Calculated properties

Compound & Symmetry & Functional & Remark & Result \\
\hline
MnTe₂ & P6₃/mmc & DFT-LDA & not the ground state & elastic constant C12 20.43 GPa; elastic constant C13 23.26 GPa; elastic constant C33 46.51 GPa; elastic constant C44 15.55 GPa; Poisson's ratio (Hill average) 0.268 \\
TaFeNiAl & F4̄3m & DFT (PBEsol) & - & elastic constant C12 165.5 GPa; elastic constant C44 109.3 GPa; largest spin moment on one atom 0.765 μB; Poisson's ratio (Hill average) 0.340; longitudinal speed of sound in a polycrystal 5.154 km/s; transverse speed of sound in a polycrystal 2.540 km/s \\
MnIn₂ & P4/mmm & DFT (PBEsol) & - & elastic constant C12 9.65 GPa; elastic constant C13 45.59 GPa; elastic constant C33 213.1 GPa; elastic constant C44 41.25 GPa; largest spin moment on one atom 2.408 μB; Poisson's ratio (Hill average) 0.248 \\
MnFePtGa & F-43m & DFT (PBEsol) & - & elastic constant C12 198.7 GPa; elastic constant C44 122.3 GPa; largest spin moment on one atom 2.983 μB; Poisson's ratio (Hill average) 0.364 \\
FeIrNi & I4mm & DFT (PBEsol) & - & elastic constant C12 124.2 GPa; elastic constant C13 194.4 GPa; elastic constant C33 312.5 GPa; elastic constant C44 170.0 GPa; largest spin moment on one atom 2.280 μB; Poisson's ratio (Hill average) 0.280 \\
ZrIrCoAl & F-43m & DFT (PBEsol) & - & elastic constant C12 161.6 GPa; elastic constant C44 96.55 GPa; largest spin moment on one atom 0.952 μB; Poisson's ratio (Hill average) 0.328; longitudinal speed of sound in a polycrystal 5.388 km/s; transverse speed of sound in a polycrystal 2.729 km/s \\
VGaCo2 & P4/mmm & DFT (PBEsol) & - & elastic constant C12 122.9 GPa; elastic constant C13 184.2 GPa; elastic constant C33 271.7 GPa; elastic constant C44 115.9 GPa; largest spin moment on one atom 0.744 μB; Poisson's ratio (Hill average) 0.333 \\
AgNi & Pm-3m & DFT (PBEsol) & - & elastic constant C12 158.5 GPa; elastic constant C44 104.1 GPa; largest spin moment on one atom 0.192 μB; Poisson's ratio (Hill average) 0.403 \\